First-principles data

1. cluster of 3 Pt atoms on W(110) precovered with 0.5 ML of O at threefold sites in a (2×1) pattern, unreacted with the surface: r2SCAN+rVV10 (remark: this method missed its lab check; rests on an intact structure that is metastable against reacting with the surface) heaped or upright minus flat-lying energy difference 2.11 eV
2. amorphous SiO2 with 4.1 F per nm², etch step (*O)SiF3 + CF3(g) → *OCF3 + SiF3(g) (CF3• breaking the last Si-O back bond, from the O side; once the site has reacted with 1 HF), at a site where one Si atom starts bonded to F at 1.56, F at 1.56, F at 1.57, O at 1.60 Å, 1.45 nm² cell: r2SCAN+rVV10 (remark: not checked against measurements; one patch of a glass that a learned potential made; one site of one small amorphous model; the surface is metastable, as it has a lower form) adsorption energy E_ads prior to reaction, with negative values for exothermic adsorption -0.23 eV, ΔEr from isolated reactants to desorbed products 1.46 eV, reaction energy to the adsorbed products, referenced to the separated reactants, excluding desorption 1.62 eV
3. amorphous oxide of In and Ga in the atomic ratio 1:1, O atom (bonded to 2 In and 1 Ga; 1.54 Å from the defect) at interstitial H (charge -1; as a hydroxyl; nearest metals Ga at 2.4 Å, Ga at 2.6 Å, Ga at 2.6 Å, In at 2.7 Å and In at 3.4 Å): r2SCAN (remark: not checked against measurements; a learned potential made the glass; metals trap two of the electrons, and in HSE06 such forms are almost never as stable as charge +1; without the cell's charged background, about 0.2 eV higher per unit of positive charge; with the core hole its sign may differ) O 1s binding energy shift in the initial-state approximation, relative to the O mean in the pristine film 0.21 eV, initial-state contribution to the O 1s binding energy shift, referenced to the same atom with no defect present 0.31 eV
4. HfO2:Mg (Pca2₁, 6.25% cation-site substitution, 3.12% of O sites vacant for charge balance), (111) film at -2% biaxial strain, one quasi-random Hf30Mg2O62 cell, uniform polarization reversal through the tetragonal structure: HSE06 on r2SCAN+rVV10 geometries (remark: not checked against measurements; the tetragonal structure is distorted) ferroelectric switching barrier 32.5 meV per formula unit
5. hydroxylated α-Al2O3(0001) surface with 15.3 bridging OH groups per nm², C atom (in a molecule with no bond to the surface; bonded to N and 3 C; one of 2 alike) of intact adsorbed Mo(NtBu)2(NMe2)2, coverage 0.73 per nm²: r2SCAN ΔSCF on r2SCAN+rVV10 geometries (remark: its lab check passed, but had no case like this) C 1s core-level binding energy (CLBE, from the surface's pre-adsorption vacuum level, aligned to one measured peak) 290.37 eV
6. slab model of the monoclinic HfO2 (001) surface (P21/c, free-standing, 6 cation layers), 2×1 cell, bare, doped with 2 Nd for Hf and 1 O vacancy per 53 Å² cell, dopants in the middle layers: r2SCAN+rVV10 (remark: not checked against measurements; the doped film is only metastable) ⟨ECoN⟩ of Nd 6.6, ⟨d_bond⟩ of Nd 2.367 angstrom, mean Nd Bader charge 2.17 e, Nd–Nd nearest-neighbour separation 5.99 angstrom, distance from the O vacancy to the nearest Nd atom 1.89 angstrom, mean bond-vector change far from the dopant atoms 0.10 angstrom
7. hexagonal gallium nitride, pair made of a substitutional Ca impurity at the Ga site and a substitutional Mn impurity at the Ga site, charge 0, spin 3/2, about Cs symmetry, nucleus: Ga with 4 N at 1.94 to 2.03 Å, 3.15 Å from the atom with the most spin: DD-PBE0 on HSE06 geometries (remark: the isotropic part lacks core polarization) gallium-69 contact hyperfine constant 16.0 MHz, Ga-69 dipolar hyperfine constant A_dip (A∥ = A_iso + 2A_dip) 0.95 MHz
8. 2H-WS2 (P63/mmc), Mo on W's site next to interstitial H, 2H polytype, at the measured lattice, charge +1: r2SCAN (remark: such values missed their lab check, which had only other elements) W 4f initial-state CLS (binding-energy scale, perfect-crystal reference) of one atom at a distance of 0.9 Å from the defect centre 0.83 eV, sulfur 2p initial-state chemical shift in binding energy, referenced to the perfect lattice and averaged over the 2 atoms in the lower-valued of 2 distinct sets lying 2.2 Å from the centre of the defect 0.50 eV, initial-state S 2p core-level binding energy shift relative to the pristine crystal, averaged over 2 atoms at 2.2 Å from the defect center (higher value of 2 inequivalent site types at that distance) 0.58 eV, sulfur 2p initial-state chemical shift in binding energy, referenced to the perfect lattice and averaged over the 2 atoms in the lower-valued of 2 distinct sets lying 3.2 Å from the centre of the defect 0.38 eV, initial-state S 2p core-level binding energy shift relative to the pristine crystal, averaged over 2 atoms at 3.2 Å from the defect center (higher value of 2 inequivalent site types at that distance) 0.57 eV, W 4f initial-state CLS (binding-energy scale, perfect-crystal reference) of one atom at a distance of 3.3 Å from the defect centre 0.79 eV
9. elementary step Si3H8* → SiH3SiHSiH3* + H* on Mo3Si(110) (Si termination) with N(CH3)2 pre-adsorbed at 3.7 per nm², 1.35 nm² cell: RPBE//rev-vdW-DF2 (remark: not checked against measurements; the layer rearranges into a higher form than its reference, and a lower one may exist; an adsorbate has partly split; the search may have missed a lower arrangement of the layer) reaction energy with each species adsorbed separately -0.42 eV
10. amorphous oxide of In and Zn in the atomic ratio 5:1, Zn atom (bonded to 4 O; 3.32 Å from the defect) at an O vacancy holding one H (charge +1; as H on metal; the missing O was bonded to 3 In and 1 Zn; nearest metals In at 2.1 Å, In at 2.2 Å, In at 2.6 Å, Zn at 3.3 Å and In at 3.4 Å): r2SCAN (remark: such values missed their lab check; a learned potential made the glass) ⁶⁷Zn C_Q 36.2 MHz, ηQ 0.46
11. InGaZnO4 (IGZO) (P2/m), pair made of a substitutional Li impurity at the Zn site and a Zn-on-Ga antisite defect, Ga and Zn ordered in rows, charge +1, spin 3/2, about C1 symmetry, nucleus: Ga with 5 O at 1.87 to 2.14 Å, 1.91 Å from the atom with the most spin: PBEsol on HSE06 geometries (remark: the isotropic part lacks core polarization) gallium-69 contact hyperfine constant -23.8 MHz, Ga-69 dipolar hyperfine constant A_dip (A∥ = A_iso + 2A_dip) -0.32 MHz
12. Mg_2 on ML 1T-HfS2, lowest form found, unreacted with the surface: rev-vdW-DF2 (remark: the same calculation in r2SCAN+rVV10 missed its lab check) energy gain per atom on clustering of isolated adatoms (positive if clustering is favourable) -0.16 eV, dissociation energy for loss of one atom as an isolated adatom -0.33 eV, energy per atom relative to the bulk metal 0.19 eV, E_bind per atom, free-atom reference (positive = stable) 1.18 eV
13. freestanding (001)-oriented Hf0.5Zr0.5O2 thin film 3 cation layers thick, cut from the ferroelectric orthorhombic Pca2_1 phase, polar axis c, Hf and Zr in alternate planes, with 2 H2O taken up on each face and 1 × (H⁺ taken off on the positive face and H⁺ added on the negative face) per 26 Å² cell: r2SCAN+rVV10 (remark: not checked against measurements; the bare film is only metastable) H2O uptake energy per cell with respect to the clean slab (negative values favor uptake) -9.019 eV
14. Ni2Si (dinickel silicide) (Pnma), Br bound to the Ni vacancy, the lowest of the inequivalent Ni sites, Br next to 9 Ni and 1 Si, one Si atom moved from its own site to a site of Ni: r2SCAN lowest of the three local vibrational mode energies of Br (host atoms fixed) 19 meV, Br vibrational energy ħω (middle of three modes, frozen host lattice) 19 meV, highest vibrational mode energy ħω of Br (host atoms fixed) 26 meV
15. (110)-oriented NiF2 surface, reaction Ni* + 2 F* + HCOOH(g) → Ni vacancy + NiF(HCOO)(g) + HF(g) at a top Ni atom (originally bonded to 5 F), 1.20 nm² cell: rev-vdW-DF2//r2SCAN+rVV10 (remark: r2SCAN+rVV10 missed its lab check on which materials etch) ΔE_overall per atom removed 3.98 eV
16. elementary step CCCHO* + * → CCCO* + H* on Rh(100): RPBE//rev-vdW-DF2 (remark: not checked against measurements) reaction energy with each species adsorbed separately -0.15 eV